crystal & space group & case & theory & remark & result \\
\hline
Pd$_5$Au & P4/mmm & - & HSE06 & - & calculated bandgap energy 0.0 eV \\
ordered Ta$_{0.375}$Nb$_{0.625}$As$_{0.375}$P$_{0.625}$ & P1 & point defect Bi$_{\mathrm{P}}$ (next to 6 Nb), 1 out of 10 & HSE06 & doubtful: it includes the strain energy of another functional's geometry & substitution energy E$_{sub}$ 3.9 eV \\
K$_2$TlInO$_4$ & P2/m & - & HSE06 & - & calculated largest energy gap near the Fermi level 2.585 eV; calculated energy of the lowest unoccupied state relative to the highest occupied state 2.585 eV \\
Pt$_4$Ni$_3$Ga & C2/m & point defect V$_{\mathrm{Ga}}^{0}$, 32-atom supercell & HSE06 & - & density of states within about 0.4 eV of the Fermi energy 0.268 states/eV per atom; DOS spin polarization near E$_F$ -22.10 %; net μ$_{spin}$ per cell 18.62 μ_B; maximum local spin moment 1.373 μ_B \\
Cu8In & I4/mmm & (110) surface, 11.0 Å film & HISS & - & calculated bandgap energy 0.0 eV \\
SrCo$_2$Sb$_2$ & I4/mmm & (101) surface plane, 12.0 Å thick film & GGA-PBEsol & - & specific surface energy 1.0 J m-2 \\
PtNi$_2$Ag$_3$O$_6$ & C2/m & (010) surface plane, 9.0 Å thick film & GGA-PBEsol & - & magnetization M 0.2 μB/atom \\
Mg$_2$InBi & P4/mmm & point defect As$_{\mathrm{Bi}}$, 1 out of 8 & MS0 & doubtful: it includes the strain energy of another functional's geometry & substitution energy E$_{sub}$ -0.1 eV \\